DFT results

Formula	Symmetry	Case	Method	Remark	Result
Ca2Ir4NiP3	P-4m2	neutral calcium-site vacancy (VCa), 30-atom cell, chemical potentials of the pure elements	GGA-PBEsol	-	defect formation energy 3.63 eV
Ti7NbN8	R-3m	hydrogen substituting for nitrogen (HN) (site 2 of 4), 4.17% H-doped	r²SCAN	-	density of states within about 0.4 eV of the Fermi level 0.405 states/eV per atom
BaH2Cu3V2O10	C2/m	S substituting for O (site 1 of 4), 1 in 20	r²SCAN	not the ground state	lattice constant a 10.50 Å; lattice constant b 5.936 Å; lattice constant c 8.365 Å; mean distance from the doped site to its nearest neighbour 1.898 Å; change in volume per atom 5.660 %
FeCo2	P4/mmm	-	r²SCAN	-	lattice constant a 2.823 Å; lattice constant c 8.479 Å
HfIn2	I41/amd	(001) surface, 20.1 Å film	r²SCAN	-	surface energy 1.19 J/m2
Ge6Si5C3	Cm	phosphorus substituting for carbon (PC) (next to 4 Ge), substitution level 1/6	PET-OMat-S (machine-learned potential)	-	substitution energy -1.46 eV
Mn3SnGe2	P6/mmm	cadmium substituting for tin (CdSn), substitution level 1/6	GGA-PBEsol	-	substitution energy 1.54 eV
Ta4Al2CN	P-3m1	-	HSE	-	density of states within about 0.4 eV of the Fermi level 0.235 states/eV per atom